| Formula | Symmetry | Theory | Electrical resistivity at 300 K [μΩ·cm] |
|---|---|---|---|
| hexagonal ZrBeSi | P6_3/mmc, #194 | r2SCAN | 15 |
| cubic ScTi3CN3 | Pm-3m, #221 | r2SCAN | 16 |